DFT results

When Ho2MnSi2 (C2/m) is calculated with DFT-r2SCAN, the daylight transmittance at a film thickness of 200 nm is 0.00 %, the localised surface plasmon Q factor (−ε<sub>1</sub>/ε<sub>2</sub>) for 555 nm light is 0.00, the power reflection coefficient at 555 nm is 47 % and the ΔR between polarizations at 555 nm is 8 points.